Simulation summary

compound, space group, method, remark, net spin moment [μB per atom]
Ru4Al3B2, P4/mmm, r2SCAN, -, 0.00
KSrBiHfO6, F-43m, HSE06, -, 0.00
Ta2Nb3C4, C2/m, PBEsol, -, 0.00
ZnAl, R-3m, r2SCAN+D4, -, 0.00
Cu2ZnSiO4, Pc, r2SCAN, -, 0.00
SrPd4Al8, I4/mmm, r2SCAN+rVV10, -, 0.00
Sr2Pd6Sb, C2/m, r2SCAN+rVV10, -, 0.00
Fe4Co, I4/mmm, r2SCAN, -, 2.48
La2O2(O2), C2/m, r2SCAN+rVV10, -, 0.00
empressite (AgTe), -, r2SCAN+rVV10, -, 0.00
BaMgTe2, Pnma, r2SCAN, -, 0.00
MgNb2B6, P6/mmm, r2SCAN, -, 0.00
TcZn15Sn16As24N8, P1, r2SCAN, the magnetic order is undecided, 0.01
Cu2GaAlS4, I-4, HSE06+D3, -, 0.00
ZnMnO3, R-3, r2SCAN+rVV10, the magnetic order is undecided, 0.60
CsErW2O8, C2/c, r2SCAN, 4f moments left out, 0.00
Li2PtSn2, I41/amd, r2SCAN+rVV10, -, 0.00
lanthanum chromium oxide (LaCrO3), Pnma, r2SCAN, -, 0.00
cubic lutetium(III) oxide, -, HSE06, -, 0.00
TiIr3Al2, P4/mmm, r2SCAN, -, 0.00
Ga7AlNb8O32, Cm, r2SCANh, -, 0.00
CsSmSe2, R-3m, r2SCAN+rVV10, 4f moments left out, 0.00
barium monoferrite (BaFe2O4), Cmc21, HSE06, -, 0.00
BiAsTeSe2, R3m, vdW-DF3-opt2, -, 0.00